Computed values

Within HSE12s, lanthanum lutetium iron oxide (LaLuFe$_{2}$O$_{6}$) [R32, no. 155] (remark: doubtful: it includes the strain energy of another functional's geometry) is found to have an excess enthalpy over a mechanical mixture of R-3c LaFeO$_{3}$ and R-3c LuFeO$_{3}$ of 15.18 meV/atom.